With r²SCAN+rVV10, we obtain for RbBiH2F8 (P-1) a ΔE_f of -2.14 eV per atom.
With r²SCAN, we obtain for Cs2ZrGe2O7 (C2/c) a ΔE_f of -2.40 eV per atom.